Calculated properties

compound & space group & system & functional & DOS within ~0.2 eV of EF [states/eV per atom] \\
\hline
Ta3WRu2(001) surface & Imma & 20.1-Å-thick slab & HSE06 & 0.394 \\